Calculated properties

Within r2SCAN+rVV10, the (20-3) surface of Bi4Mg3Te9 in C2/m is found to have a specific surface energy of 0.41 J/m^2. MoNiPd (1 1 0) in Pmmn (no spin) was studied in r2SCAN, where its specific surface energy equals 2.15 J/m^2. The (0 0 1) face of copper tantalum telluride (Cu3TaTe4) in Fmm2 was studied in r2SCAN+rVV10 (remark: may be polar), where its specific surface energy equals 0.41 J/m^2. Within r2SCAN, Co5Ge (12-32) in P-3m1 is found to have a specific surface energy of 2.17 J/m^2. Within r2SCAN, Ti2TcFe (1 0 1) in P4/mmm is found to have a specific surface energy of 2.66 J/m^2. Within r2SCAN, Dy5AsS5 (0 1 0) in C2/m is found to have a specific surface energy of 0.62 J/m^2. The (110) surface of Sc3Rh2Au2 in I4/mmm was studied in r2SCAN, where its specific surface energy equals 1.36 J/m^2. The (321) surface of Ca4Ir7As6 in Im-3m was studied in r2SCAN, where its specific surface energy equals 1.26 J/m^2. The (101) surface of AcAsSe in Pnma was studied in r2SCAN, where its specific surface energy equals 0.54 J/m^2. La7Mg5Hf3TaO24 (0 0 1) in P1 was studied in r2SCAN, where its specific surface energy equals 1.31 J/m^2. The (010) surface of Ra2P2S6 in P-1 was studied in r2SCAN+rVV10, where its specific surface energy equals 0.33 J/m^2. The (211) surface of Cu2SeS in I-42d was studied in PBEsol, where its specific surface energy equals 0.50 J/m^2. CuAl (0 1 1) in Pmma was studied in r2SCAN, where its specific surface energy equals 0.93 J/m^2. The (110) surface of PaVO5 in Pba2 was studied in r2SCAN, where its specific surface energy equals 0.68 J/m^2. Na2Zn3O2Se2 (2 0 -1) in C2/c was studied in r2SCAN, where its specific surface energy equals 0.43 J/m^2. Within r2SCAN, V48Ga15BC16 (0 1 1) in Pmm2 is found to have a specific surface energy of 2.53 J/m^2.